{"formula": "Lu₂CdSe₄", "sg": "Fd3̄m", "xc": "PET-OMat-S (machine-learned potential)", "volume [Å^3/atom]": 28.2}